Calculations on the P$_{C}$ defect (next to 3 Mo and 1 Si) in MoSi$_{2}$C$_{3}$ (P6$_{3}$mc, hexagonal) (1 in 24) with PBEsol yield a density of states N(E) averaged over approximately E$_{F}$ ± 0.4 eV of 0.332 states/eV per atom.
With r2SCAN, we obtain for a neutral C vacancy (site 2 of 2) in HfWC (P31m) (27-atom cell) a density of states N(E) averaged over approximately E$_{F}$ ± 0.4 eV of 0.504 states/eV per atom.
With r²SCAN+SOC, we obtain for BiTi$_{3}$ (C2/c, monoclinic) a density of states N(E) averaged over approximately E$_{F}$ ± 0.4 eV of 0.997 states/eV per atom.
With r2SCAN, we obtain for Zr$_{6}$GeSb$_{2}$ (P31m, trigonal) a density of states N(E) averaged over approximately E$_{F}$ ± 0.4 eV of 0.550 states/eV per atom.
With rev-vdW-DF2, we obtain for IrMnHf$_{2}$ (Fm-3m, cubic) a density of states N(E) averaged over approximately E$_{F}$ ± 0.4 eV of 0.319 states/eV per atom.
With r2SCAN, we obtain for Ga$_{4}$Fe (Im-3m, cubic) a density of states N(E) averaged over approximately E$_{F}$ ± 0.4 eV of 0.289 states/eV per atom, a spin polarisation near the Fermi level of 56.79 % and a maximum spin magnetic moment on a single atom of 1.888 μB.
Measurements on UAs (Fm-3m) find an ordered moment of 2.2 μB (for U). Calculations on NaCl-type UAs with PBEsol yield a density of states N(E) averaged over approximately E$_{F}$ ± 0.4 eV of 2.839 states/eV per atom, a spin polarisation near the Fermi level of 70.51 % and a maximum spin magnetic moment on a single atom of 1.791 μB.
Calculations on W$_{8}$Ta$_{2}$Ti (C2/m, monoclinic) with LDA yield a density of states N(E) averaged over approximately E$_{F}$ ± 0.4 eV of 0.538 states/eV per atom.
With r²SCAN+rVV10, we obtain for Al$_{4}$Ca$_{5}$ (C2/m, monoclinic) a density of states N(E) averaged over approximately E$_{F}$ ± 0.4 eV of 0.667 states/eV per atom.
Calculations on the H$_{i}^{0}$ defect in CuAu$_{3}$Ba$_{2}$ (Fmmm, orthorhombic) (36-atom cell) with r2SCAN yield a density of states N(E) averaged over approximately E$_{F}$ ± 0.4 eV of 0.360 states/eV per atom.
With r²SCAN+SOC, we obtain for Ti substituting for Pt in NiAs-type PtSn (P63/mmc) (1 in 16) a density of states N(E) averaged over approximately E$_{F}$ ± 0.4 eV of 0.404 states/eV per atom.
With MS0, we obtain for the Ru$_{Fe}$ defect (site 1 of 4) in CoFe$_{7}$ (P4/mmm, tetragonal) (1 in 28) a density of states N(E) averaged over approximately E$_{F}$ ± 0.4 eV of 0.580 states/eV per atom, a spin polarisation near the Fermi level of 28.55 %, a total spin magnetic moment of the cell of 68.36 μB and a maximum spin magnetic moment on a single atom of 2.619 μB.
Calculations on the Ge$_{Ni}^{0}$ defect in RuNiBaGe$_{2}$ (I-4m2, tetragonal) (25-atom cell) with PBEsol yield a density of states N(E) averaged over approximately E$_{F}$ ± 0.4 eV of 0.571 states/eV per atom.
Calculations on ZrTi2Nb3Ni9 (P1) with BEEF-vdW yield a density of states N(E) averaged over approximately E$_{F}$ ± 0.4 eV of 0.965 states/eV per atom.
Calculations on the As$_{Ga}^{0}$ defect (next to 2 N) in Ga$_{3}$B$_{5}$N$_{4}$As$_{4}$ (Cm, monoclinic) (32-atom cell) with HSE06 yield a density of states N(E) averaged over approximately E$_{F}$ ± 0.4 eV of 0.068 states/eV per atom.
Calculations on the Ru$_{Cd}$ defect in CdSe (Fm-3m, cubic) (6.25% Ru) with PBEsol yield a density of states N(E) averaged over approximately E$_{F}$ ± 0.4 eV of 0.250 states/eV per atom.
With HSE06, we obtain for the Sc$_{Hf}$ defect (3-fold site) in Co$_{2}$Hf$_{5}$Sb (Fmmm, orthorhombic) (1 in 20) a density of states N(E) averaged over approximately E$_{F}$ ± 0.4 eV of 0.673 states/eV per atom.
With SG4, we obtain for the Ga$_{Al}$ defect in AlCu$_{6}$Ti (Pmm2, orthorhombic) (1 in 4) a density of states N(E) averaged over approximately E$_{F}$ ± 0.4 eV of 0.470 states/eV per atom.
With r2SCAN, we obtain for the v$_{Pt}^{0}$ defect (site 4 of 4) in Pt$_{9}$Mn$_{2}$Hf (P4/mmm, tetragonal) (24-atom cell) a density of states N(E) averaged over approximately E$_{F}$ ± 0.4 eV of 0.632 states/eV per atom, a spin polarisation near the Fermi level of 15.61 %, a total spin magnetic moment of the cell of 18.07 μB and a maximum spin magnetic moment on a single atom of 4.212 μB.
With r2SCAN, we obtain for PtHfSi (P2$_{1}$/m, monoclinic) a density of states N(E) averaged over approximately E$_{F}$ ± 0.4 eV of 0.250 states/eV per atom.
With LDA, we obtain for MoSiC$_{2}$ (R3m, rhombohedral) (remark: doubtful: the average over energy may be far from the value at the Fermi level itself, and can even change the other way) a density of states N(E) averaged over approximately E$_{F}$ ± 0.4 eV of 0.498 states/eV per atom.
Calculations on the In$_{Hf}^{0}$ defect (6-fold site) in InHf$_{4}$N$_{3}$ (P6$_{3}$/mmc, hexagonal) (48-atom cell) with r²SCAN+SOC yield a density of states N(E) averaged over approximately E$_{F}$ ± 0.4 eV of 0.219 states/eV per atom.
Calculations on a neutral Cd vacancy in Cd2OTe (I-42d) (32-atom cell) with r²SCAN-L yield a density of states N(E) averaged over approximately E$_{F}$ ± 0.4 eV of 0.154 states/eV per atom.
With PBEsol, we obtain for the N$_{S}$ defect in UPS (P4/nmm, tetragonal) (1 in 8) a density of states N(E) averaged over approximately E$_{F}$ ± 0.4 eV of 1.567 states/eV per atom, a spin polarisation near the Fermi level of 57.20 %, a total spin magnetic moment of the cell of 14.81 μB and a maximum spin magnetic moment on a single atom of 1.595 μB.
With PBEsol, we obtain for Mo$_{11}$V (Immm, orthorhombic) a density of states N(E) averaged over approximately E$_{F}$ ± 0.4 eV of 0.602 states/eV per atom, an arithmetic mean of the Voigt and Reuss shear moduli of 121.6 GPa, a Young's modulus (Voigt–Reuss–Hill average) of 317.8 GPa, a Poisson's ratio (Voigt–Reuss–Hill average) of 0.307, an isotropic aggregate V$_{P}$ of 6.569 km/s and a S-wave velocity of the polycrystalline material of 3.465 km/s.
Calculations on Ir (I4/mmm, tetragonal) with r²SCAN-L yield a density of states N(E) averaged over approximately E$_{F}$ ± 0.4 eV of 0.989 states/eV per atom.
With r2SCAN, we obtain for Al$_{3}$NiY$_{3}$ (P-1, triclinic) a density of states N(E) averaged over approximately E$_{F}$ ± 0.4 eV of 0.795 states/eV per atom.
Calculations on a neutral N vacancy (site 3 of 4) in HfZr6N7 (C2/m) (28-atom cell) with HSE12s yield a density of states N(E) averaged over approximately E$_{F}$ ± 0.4 eV of 0.284 states/eV per atom.
With r²SCAN+rVV10, we obtain for a neutral O interstitial in CsCl-type CaPd (Pm-3m) (32-atom cell) a density of states N(E) averaged over approximately E$_{F}$ ± 0.4 eV of 0.318 states/eV per atom.
With HISS, we obtain for the Pb$_{Bi}$ defect in Sc$_{4}$C$_{2}$Bi (R-3m, rhombohedral) (1 in 4) a density of states N(E) averaged over approximately E$_{F}$ ± 0.4 eV of 0.396 states/eV per atom.
With rVV10, we obtain for the Li$_{Ag}$ defect in ZnAgNiLa$_{2}$ (P2$_{1}$/m, monoclinic) (25% Li) a density of states N(E) averaged over approximately E$_{F}$ ± 0.4 eV of 0.817 states/eV per atom.
With rSCAN, we obtain for the v$_{Hf}^{0}$ defect in RhHfSi (Pnma, orthorhombic) (24-atom cell) a density of states N(E) averaged over approximately E$_{F}$ ± 0.4 eV of 0.557 states/eV per atom.